crystal; symmetry; case; theory; remark; result
CaTl2O4; Cmcm; In substituting for Tl, 1 in 12; optB86b-vdW; doubtful: it includes the strain energy of another functional's geometry; substitution energy -2.29 eV
TiAl; I4_1/amd; (001) surface, 8.7-Å-thick slab; DFT-r2SCAN; -; electronic density of states near the Fermi level (within about 0.2 eV) 0.759 states/eV per atom
In4Al3AsSb6; P1; neutral As-on-In antisite (site 3 of 4), 28-atom cell; M05-2X; -; "calculated largest Eg near the Fermi energy 2.309 eV; calculated E_gap (HOMO-LUMO) 2.309 eV"
Ba5SnGe2; Fmmm; point defect Cu_Ge, site fraction 1/8; DFT-PBEsol; -; "electronic density of states near the Fermi level (within about 0.4 eV) 0.626 states/eV per atom; spin polarisation in the vicinity of the Fermi level 8.89 %; largest on-site spin moment 0.024 Bohr magnetons"
Mg3HfMn2N6; C2/m; -; DFT-PBEsol; not the ground state; bulk modulus K 207 GPa
PdTl2Br5Cl; I4mm; -; DFT-PBEsol; doubtful: the cell and its end members may not have kept one structure; energy of mixing ΔE_mix (reference states: PdTl2Cl6 and PdTl2Br6, both in space group Fm-3m) 1.203 meV per atom
In2SeS; P2/m; point defect P_S, site fraction 1/8; r²SCAN-L; -; "calculated largest Eg near the Fermi energy 0.703 eV; calculated E_gap (HOMO-LUMO) 0.000 eV"
orthorhombic BaSi2; Pnma; point defect Fe_Si (site 1 of 3), site fraction 1/32; DFT-HSE06; -; "a-axis lattice constant 8.950 Å; length of lattice vector b 6.755 Å; unit cell dimension c 11.58 Å; average of the 3 shortest interatomic distances from the doping site 2.538 Å; volume change per atom 0.063 %"